Computed values

r2SCAN+rVV10 run on polar o-ZrO2 with 6.25% of the cations replaced by Al and 1.56% of the O sites left vacant as compensation, (001) film at -2% biaxial strain, one quasi-random Zr30Al2O63 cell, uniform polarization reversal with oxygen crossing the cation planes, through Pbcm finished: average relative displacement of anions and cations on polarization reversal = 0.697 Å, effective charge per anion over the polarisation reversal path = -1.97 e